Computed values

GGA-PBEsol predicts that the perovskite compound SrTiO3 ((111) film clamped to the lattice of SrRuO3, space group R3c, pseudocubic axes a ≤ b ≤ c) (remark: not checked against measurements; functionals disagree on whether it's polar; omits the quantum motion that keeps real SrTiO3 non-polar) has a polar displacement parallel to a averaged over titanium sites of 0.053 Å, a site-averaged Ti polar displacement δb of 0.053 Å and a mean polar displacement Δ_Ti along c of 0.052 Å.

detailed balance with unit sticking on RPBE//rev-vdW-DF2 gives Mo(C6H6)2 adsorbed on the Mo (321) facet (remark: the same calculation in rev-vdW-DF2 missed its lab check on binding energies) a log10(k_des/s⁻¹) at 200 °C of -6.6, a log10(k_des/s⁻¹) at 300 °C of -2.5 and a log10(k_des/s⁻¹) at 400 °C of 0.3.

HSE06 on r2SCAN geometries gives the 24 Zn atoms in low-density non-crystalline InGaZnO4 (mass density 4.75 g/cm³) (quenched structure 7, no defects) (remark: such values missed their lab check; a learned potential made the glass) a mean absolute ⁶⁷Zn quadrupolar coupling constant C_Q over all sites of 27.9 MHz, a mean absolute ⁶⁷Zn quadrupolar coupling constant C_Q over the 3 sites coordinated by 3 O atoms of 53.1 MHz and a mean absolute ⁶⁷Zn quadrupolar coupling constant C_Q over the 21 sites coordinated by 4 O atoms of 24.2 MHz.

rev-vdW-DF2 gives subsurface C_i beneath Co/Si-terminated CoSi(100) (1.3 C atoms/nm², lowest-energy site within 2.15 Å below the surface) a C height above the topmost atoms of the clean surface of -1.01 Å, a C–Co NN distance of 1.88 Å, a C–Si NN distance of 1.99 Å and a Bader effective charge of C of -1.49 e.

HSE gives non-crystalline In-Ga-Mg oxide with In, Ga and Mg in a 1:1:1 molar ratio (remark: a learned potential made the glass; not checked against measurements; this method's gaps are too narrow, to judge by measurements on In-Ga-Zn oxides; larger cells give narrower gaps) a calculated Eg (incl. band tails) of 2.93 eV.

ωB97M-V//ωB97X-D3(BJ) predicts that the NbF2 + O channel of gas-phase NbOF2 dissociation (remark: not checked against measurements) has a BDE(0 K) of 7.13 eV.

r²SCAN predicts that Sc-doped wurtzite GaN with Sc on 25% of cation sites ((0001) film, εxx = εyy = -2%, single SQS cell (Ga36Sc12N48), single ferroelectric domain) (remark: not checked against measurements) has an e33 of 0.90 C/m2, an e31 of -0.61 C/m2, an e15 of -0.38 C/m2 and a substrate-clamped piezoelectric coefficient (e31,f) of -0.97 C/m2.

r2SCAN+rVV10//rev-vdW-DF2 predicts that HI adsorbed on Ir(111) (remark: the same calculation in rev-vdW-DF2 missed its lab check; some starts fell apart, so it may be short-lived) has an E_ads (negative if bound) of -0.86 eV.

harmonic transition-state theory on optB88-vdW//rev-vdW-DF2 gives dissociation of adsorbed CH3CH(CH3)N into CH3C(CH3)N* and H* on Al-terminated θ-CuAl2(001) (remark: the same calculation in rev-vdW-DF2 missed its lab check on barriers) a log10 k_fwd (s⁻¹) at 200 °C of 3.5, a log10 k_fwd (s⁻¹) at 300 °C of 5.1, a log10 k_fwd (s⁻¹) at 400 °C of 6.3 and a log₁₀(k_−1/s⁻¹), reverse step, per site with θ = 1 for each reacting adsorbate, T = 300 °C of 10.9.

GGA-PBEsol predicts that monoclinic (P21/c) HfO2 with Al on 12.5% of the cation sites and Nb on 12.5% of the cation sites (stress-free, one quasi-random Hf24Al4Nb4O64 cell) (remark: not checked against measurements) has an energy relative to the polar orthorhombic Pca2_1 phase of -66.3 meV per formula unit.

scalar-relativistic r2SCAN predicts that an isolated He⁰–Na⁰ atom pair (lowest-energy state found, separate α and β spatial orbitals) has a ⟨S²⟩(R = 2 Å) of 0.75, a ⟨S²⟩(R = 2.2 Å) of 0.75, a ⟨S²⟩(R = 2.4 Å) of 0.75, a ⟨S²⟩(R = 2.6 Å) of 0.75, a ⟨S²⟩(R = 2.8 Å) of 0.75 and a ⟨S²⟩(R = 3 Å) of 0.75.

B2GP-PLYP-D3(BJ)//ωB97X-D3(BJ) gives the gas-phase dissociative electron attachment e⁻ + TeH(SiMe3) → TeH⁻ + SiMe3 (remark: not checked against measurements) a thermochemical threshold at 0 K of 0.99 eV.